Calculated properties

Within PBEsol on HSE06 geometries, a substitutional Ru impurity at the Zr site in monoclinic ZrO₂ (#14) (charge -3, spin 1/2, about C1 symmetry, nucleus: Zr with 7 O at 2.12 to 2.30 Å and 1 Ru at 2.68 Å, 2.68 Å from the atom with the most spin) (remark: not checked against measurements; this charge is never the stable one) is found to have a ⁹¹Zr quadrupole coupling constant C_Q of 21.2 MHz.